Simulation summary

According to hybrid DFT (HSE06), Cl on O's site in a stack of amorphous Al2O3 between Ru(0001) electrodes (2.0 Å from the electrode's outer plane at interface 1, at a site bonded to 2 Al + 1 Ru, 10.5×10¹³ per cm²) (remark: one site in one model; the defect moves or rebonds away from this site; run without spin; not checked against measurements) has a defect formation energy at the electrode Fermi level, referenced to Cl$_2$ and O$_2$ molecules of 1.10 eV.
According to rev-vdW-DF2, SiHCl$_3$ adsorbed on the Ni/Si termination of NiSi(111) (remark: this method missed its lab check on binding energies) has a G$_{ads}$ (harmonic), 10 Pa, 200 °C of 0.78 eV, a G$_{ads}$ (harmonic), 10 Pa, 300 °C of 1.02 eV and a G$_{ads}$ (harmonic), 10 Pa, 400 °C of 1.25 eV.
According to r²SCAN ΔSCF on r²SCAN+rVV10 geometries, a W atom (bonded to 6 C, and to Si of the surface) of intact adsorbed W(CO)6 on clean Si-Co-Si trilayer-terminated CoSi$_2$(111) (surface coverage 0.91 nm⁻²) (remark: its lab check passed, but had no case like this; partly dissociated, with a bond stretched by over 18%; its calibration, in a metal, may not carry over; at best metastable, as a reacted form is lower; less sure for a transition metal in a compound) has a W 4f7/2 BE (vs. E$_F$, one-point calibration to experiment) of 31.40 eV.
According to HSE06 ΔSCF, a Si atom (bonded to 2 O at 1.61 to 1.62 Å and 2 Si at 2.31 to 2.35 Å; bonded to the added O; 0.8 Å into the Si0.75Ge0.25 from the interface) at interstitial O (charge 0; 0.3 Å into the Si0.75Ge0.25 from the interface) in a stack of SiO$_2$ on (110)-oriented Si$_{0.75}$Ge$_{0.25}$ strained to match the silicon lattice (remark: atoms' shifts narrowly missed their lab check; one small model of the interface; the frozen core made Si's shifts 12% too large in test molecules) has a Si 2p core-level shift relative to the same atom in the defect-free structure of 0.62 eV.
At the DFT (PBEsol) level, O randomly substituted for N in hexagonal TaN [P-6m2, no. 187] (concentration 6% on the nitrogen sublattice, 2.9 per 100 sites overall) shows a density of 15.2 g/cm3 and a volume dilatation referred to a perfect lattice of as many sites (uncertain by no less than 0.5 percentage points) of 0.1 %.
According to rev-vdW-DF2, an adlayer of Al(CH$_3$) on the Al-terminated (100) surface of RuAl (slab cell with a surface area of 1.07 nm²) has a WF at 0.9 per nm² of 3.70 eV, a Bader net charge per adsorbed species (mean) at 0.9/nm² of -0.54 e, a WF at 4.7 per nm² of 4.12 eV, a Bader net charge per adsorbed species (mean) at 4.7/nm² of -0.04 e, a WF at 6.5 per nm² of 4.33 eV and a Bader net charge per adsorbed species (mean) at 6.5/nm² of -0.01 e.
At the LAK on r²SCAN geometries level, an O atom (bonded to 3 Ga at 1.82 to 1.89 Å) in a-InGaO (In:Ga = 1:2) (defect-free quenched configuration #1) (remark: such values missed their lab check; a learned potential made the glass) shows a ¹⁷O NMR quadrupolar coupling parameter C_Q of 4.64 MHz.
According to ωB97M-V//ωB97X-D3(BJ), gas-phase dissociative attachment (e + TiF$_3$(NH$_3$) → NH$_3$ + TiF$_3$⁻) (remark: not checked against measurements) has a thermochemical threshold at 0 K of -0.04 eV.
According to rev-vdW-DF2//r²SCAN+rVV10, the reaction Mg(C5H5)2(g) → MgC5H5* + C5H5* (dissociative adsorption; MgC5H5 goes to the In atom and C5H5 to the P atom) at two top atoms that surface each other across a trough (bare In and bare P) on InP(110) clean surface (in-plane supercell area 1.47 nm²) (remark: r2SCAN+rVV10 missed its lab check on barriers; a lower path may exist) has an activation energy referenced to an intermediate of 1.12 eV, a relative energy of the transition state (zero = separated reactants) of 0.17 eV, a reverse barrier from an intermediate of 0.25 eV and an energetic span δE, max(E$_j$ − E$_i$) with state j after state i of 1.12 eV.
At the PBEsol on r²SCAN geometries level, Ir at an Ti site in a-Ti$_{38}$B$_{25}$N$_{37}$ (mean of the per-site values) (remark: not checked against measurements; a learned potential made the glass; some hops differ from the host atom's; sites were chosen for an easy hop of the host's atom) shows a solute–vacancy binding energy for an adjacent Ti vacancy (positive = attraction) of -0.23 eV and a vacancy-mechanism activation energy referenced to Ti self-diffusion, ΔE$_m$ − E$_b$ with E$_b$ positive for attraction of 0.80 eV.
According to DFT (r2SCAN), a N substitutional paired with a S substitutional (N$_\text{Ge}$–S$_\text{Ge}$) in Ge (at the measured lattice, charge +1, C3v symmetry, local vibrational mode: the only one, 2-fold degenerate) has a harmonic vibrational wavenumber of 573 cm-1, a harmonic vibrational frequency (64-site supercell, single k-point) of 585 cm-1 and a localised-mode wavenumber in the harmonic approximation for ¹⁵N rather than ¹⁴N on the defect's N site of 555 cm-1.
According to RPBE-D3//r²SCAN+rVV10, ZrCp(NMe2)3 adsorbed on Si(100)-(2×1), with one Cl on each dimer atom (0.85 intact molecules per nm²) (remark: not checked against measurements; the gap nearly closes, so it's sensitive to the cell and method) has an E$_{slab}$+ads − E$_{slab}$ − E$_{ads}$,free of -0.57 eV.
At the RPBE//r²SCAN+rVV10 level, the reaction AlCH3(g) + H* → AlH(CH3)* (insertion in a surface bond) at a surface Si atom on H-terminated 4H-SiC(0001) (in-plane supercell area 0.98 nm²) (remark: not checked against measurements) shows a binding energy before reaction (negative if bound) of 0.10 eV and an energy change on going from the separated reactants to the product of -0.80 eV.
According to RPBE, H in an interstitial site at the commensurate RhAl(110)/low-quartz SiO$_2$(0001) interface with O termination on the SiO$_2$ side (one impurity atom per 1.25 nm², near-coincidence match of 10:6 surface cells, in-plane rotation 0°, misfit accommodated by straining SiO$_2$ 0.9% and -1.1%) (remark: not checked against measurements; an idealized interface, with no sites tried inside the SiO2; the partner has distorted) has a ΔE$_{seg}$ for the preferred segregation site, vs an interstitial site in bulk RhAl (<0 = bound) of -1.82 eV.
At the rev-vdW-DF2//r²SCAN+rVV10 level, the etch step *ReF5 + *F → ReF6(g) (the Re is an adatom, and takes F from the terrace) on Re(0001) with 3.8 F per nm² on its terrace (1.05 nm² cell) (remark: not checked against measurements; a higher saddle may lie on the way; the product is barely a minimum) shows a reverse activation energy from the adsorbed products of 0.02 eV.
According to r²SCAN+rVV10, the reaction 1/2 Cl2(g) → Cl(surface) on initially bare Ag(111), after adsorbing 20.8 Cl per nm² (0.86 nm² cell) (remark: this method missed its lab check; a rebuilt layer, which a real surface needn't reach) has a mean reaction energy between zero coverage and this coverage of -1.41 eV and an interval-averaged reaction energy (coverage from 13.9/nm² to the current coverage) of -1.18 eV.
At the PBEsol (partly with r²SCAN force constants) + T-matrix and Boltzmann transport level, B-site W (W$_\text{B}$) in c-BAs (q = -1, W displaced from the lattice site on relaxation, similar to a vacancy–interstitial complex, without phonon–carrier scattering) (remark: the same calculation in r2SCAN missed its lab check on dopants that give free carriers; rough, as its electronic state depends on the k-points; sensitive to a small gap between the defect's levels) shows a concentration of defects at which the phonon thermal conductivity at room temperature falls by 10% of 2.1e+17 cm^-3 and a concentration of defects at which the phonon thermal conductivity at room temperature falls by 50% of 2e+18 cm^-3.
At the optB88-vdW//rev-vdW-DF2 level, C/NbSi$_2$(10-12) adlayer system with atomic C on the Si termination (slab cell with a surface area of 1.53 nm²) (remark: not checked against measurements; the surface itself rearranges; at best metastable in rev-vdW-DF2) shows an integral formation energy per adsorbate at 5.9 nm⁻², CH$_4$(g)/H$_2$(g) references of 2.06 eV and an integral formation energy per adsorbate at 8.5 nm⁻², CH$_4$(g)/H$_2$(g) references of 2.11 eV.
According to PBE0-D3(BJ)//ωB97X-D3(BJ), the product-side complex on the gas-phase pathway from Si(OCH$_3$)$_3$(CH$_2$CH$_2$CH$_3$) + HOSiH$_2$OSiH$_2$OH to Si(OCH$_3$)$_2$(CH$_2$CH$_2$CH$_3$)(OSiH$_2$OSiH$_2$OH) + CH$_3$OH (singlet; path: proton relay through the neighboring OH; second reactant: a molecular model of a pair of neighbouring silanols; surface modeled: silica) (remark: not checked against measurements) has a ΔH_298 with respect to the isolated reactants of -84.6 kJ/mol.
At the a collision-limit estimate on CCSD(T)//PBE0-D3(BJ) level, the gas-phase reaction MoF5(NHtBu) → MoF5 + NHtBu (remark: not checked against measurements) shows an upper limit of log10 k∞ (k∞ in s⁻¹) at 200 °C of -4.5, an upper limit of log10 k∞ (k∞ in s⁻¹) at 300 °C of -0.1 and an upper limit of log10 k∞ (k∞ in s⁻¹) at 400 °C of 3.0.
At the harmonic transition-state theory on optB88-vdW//rev-vdW-DF2 level, the dissociation of adsorbed AlH(CH$_3$)$_2$F into adsorbed AlH(CH$_3$)$_2$ and F on the Al/Rh-terminated RhAl(110) surface (remark: the same calculation in rev-vdW-DF2 missed its lab check on barriers; a bond is so stretched that an adsorbate may be little more than its pieces) shows a log10 of the backward rate constant in site⁻¹ s⁻¹ at 300 °C and unit coverages of 9.3.
According to r²SCAN on r²SCAN+rVV10 geometries, a Cl atom (bonded to Si; one of 2 alike) of intact adsorbed SiHCl3 on OH-terminated amorphous Al$_2$O$_3$ (7.2 OH nm⁻²) (surface coverage 0.90 nm⁻²) (remark: one small patch, and a learned potential made the glass; the surface is metastable, as it has a lower form; at best metastable, as a reacted form is lower; a bond of the surface opens) has a Bader atomic charge q(Cl) in the electronic ground state of -0.74 e, a q$_{Bader}$(Cl) with the core hole (hole charge included) of 0.03 e and a gain in QTAIM electron population of the adsorbate due to the core hole (exaggerates the charge transfer) of 0.11.
At the r²SCAN+rVV10 level, Ge-substituted ZrO$_2$ (monoclinic, P21/c) with a Ge cation fraction of 6.25% (lattice-matched to the polar phase's (001) plane under -1% biaxial strain, own minimum-energy orientation, cation disorder from a single Zr$_{30}$Ge$_2$O$_{64}$ SQS) (remark: not checked against measurements) shows a shortest pseudocubic lattice parameter of 4.992 Å, a second-longest pseudocubic lattice parameter of 5.243 Å and a largest pseudocubic lattice parameter of 5.313 Å.
According to HSE06 on r²SCAN geometries, an O atom (bonded to 3 Ga at 1.83 to 1.97 Å) in amorphous In-Ga oxide (In:Ga = 1:5) (defect-free, quenched sample 1) (remark: such values missed their lab check; a learned potential made the glass) has a ¹⁷O NMR quadrupolar coupling parameter C_Q of 5.66 MHz.